First-principles data

formula  space group  functional  result
Sb4O7  P-1  r²SCAN  Pugh's ratio B/G 1.26; speed of sound (longitudinal) 4.16 km/s; transverse wave speed c_T 2.58 km/s; v_m 2.85 km/s; θ_Debye 345 K; κ_min 0.86 W m-1 K-1
Rh2AuZn8  C2/m  r²SCAN  ω_p 4.98 eV; root-mean-square Fermi velocity 7.95 ×10⁵ m/s; ρλ 16.5 ×10⁻¹⁶ Ω m²; min. plasma freq. 4.54 eV; ω_p,max 5.28 eV; ρλ product along the best axis 15.0 ×10⁻¹⁶ Ω m²